rev-vdW-DF2 gives CCHCCHCHCC* dissociation into CHCCHCHCC* and C* on Ru(10-11) a C···C distance in the TS, breaking bond of 1.79 angstrom, an absolute value of the transition-state imaginary frequency, frozen slab of 295 cm^-1, a q_ads(TS), net Bader charge of -1.73 e and a zero-point energy contribution to the forward activation barrier of -0.09 eV.